Calculated properties

Compound	Symmetry	Method	Remark	Result
MgCd2STe2	Cm, monoclinic	r2SCAN	doubtful	hole conductivity effective mass (directional harmonic mean) 0.341 m₀
MgSiF6	Fm-3m	LDA	-	lowest ω_opt(Γ) (< 0 if imaginary) -57.15 cm-1; mean high-frequency relative permittivity 1.894; orientationally averaged refractive index in the long-wavelength limit 1.376; optical birefringence (extraordinary minus ordinary) 0.000